According to LDA, tetragonal Pd$_2$SrSi$_2$ (space group I4/mmm, #139) has an average DOS within approximately ±0.2 eV of the Fermi level of 0.570 states/eV per atom.

At the EAM (force field) level, tetragonal NiCuMoTi$_3$ (space group I4/mmm, #139) ((110)-plane biaxial strain: -1%) shows a min. optical phonon freq. at Γ (imag. as negative) of 73.44 cm-1.

At the r²SCAN level, rhombohedral MgTe (space group R3m, #160) ((0001)-plane biaxial strain: -0.5%) shows a min. optical phonon freq. at Γ (imag. as negative) of 37.03 cm-1, an isotropic average of the lattice thermal conductivity tensor at 300 K of 13.67 W/(m K), a κ$_L$ (⊥ c, 300 K) of 13.61 W/(m K), a lattice thermal conductivity in the c direction at 300 K of 13.79 W/(m K) and a mean κ$_{lat}$ of the monoisotopic crystal at T = 300 K of 14.40 W/(m K).

At the HSE06 level, trigonal Mg$_3$CuNi$_2$ (space group P$\bar{3}$m1, #164) (remark: without LO-TO splitting) shows a highest optical phonon frequency at Γ of 297 cm-1.

According to PET-OMat-S (machine-learned potential), cubic Ta$_3$Si (space group Pm$\bar{3}$m, #221) has a ΔE$_f$ of -0.15 eV per atom. When Ta3Si (P42/n) is measured, the formation enthalpy is -0.399 eV/atom (298 K).

According to HSE06, cubic BiLuSrBaO$_6$ (space group F$\bar{4}$3m, #216) (remark: doubtful) has a m$_h$* (harmonic average over directions) of 1.338 m_0.

According to HSE06, tetragonal ZrHf$_3$Ge$_4$Sb$_4$ (space group I4mm, #107) (P = 2 GPa) has a mean atomic volume of 20.3 Å³/atom.

According to LDA, Rh2Cu3Al3 (space group P-62m) has an average DOS within approximately ±0.2 eV of the Fermi level of 0.294 states/eV per atom.

According to rVV10, cubic GeF$_4$ (space group I$\bar{4}$3m, #217) (P = 3 GPa) has a min. optical phonon freq. at Γ (imag. as negative) of 152.3 cm-1.

According to GGA-PBEsol, trigonal Ge$_3$Si$_2$C (space group P3m1, #156) has an average DOS within approximately ±0.2 eV of the Fermi level of 0.088 states/eV per atom, a G$_H$ of 57.46 GPa, a polycrystalline Young's modulus (Hill) of 142.8 GPa, an elastic constant C$_{11}$ of 163.2 GPa, an elastic constant C$_{12}$ of 57.19 GPa and an elastic constant C$_{13}$ of 43.84 GPa.

According to GGA-PBEsol, hexagonal KGeP (space group P6$_3$mc, #186) has an elastic constant C$_{13}$ of 19.31 GPa, an elastic constant C$_{33}$ of 64.90 GPa, an elastic constant C$_{44}$ of 23.10 GPa, a Hill-averaged Poisson ratio of 0.229, a longitudinal wave speed c$_L$ in a polycrystal of 4.829 km s⁻¹ and a polycrystalline shear wave velocity of 2.865 km s⁻¹.

According to GGA-PBEsol, monoclinic Al$_4$AgMg (space group C2/m, #12) (remark: without LO-TO splitting) has a highest optical phonon frequency at Γ of 308 cm-1.